Calculated properties

[DD-r²SCANH with spin-orbit coupling] ordered LiBaSr0.5Ca0.5SiN3 in Cc: energy by which the lowest direct gap exceeds the band gap with the DD-r2SCANH functional = 0.00 eV
[DD-r²SCANH with spin-orbit coupling] BaZn3(NH2)3ClF4 in P1: energy by which the lowest direct gap exceeds the band gap with the DD-r2SCANH functional = 0.07 eV
[DD-r²SCANH with spin-orbit coupling] silver orthosilicate (Ag4SiO4) in P4_2/n: energy by which the lowest direct gap exceeds the band gap with the DD-r2SCANH functional = 0.50 eV
[DD-r²SCANH with spin-orbit coupling] Ba2TiGe2O8 in P4bm: energy by which the lowest direct gap exceeds the band gap with the DD-r2SCANH functional = 0.07 eV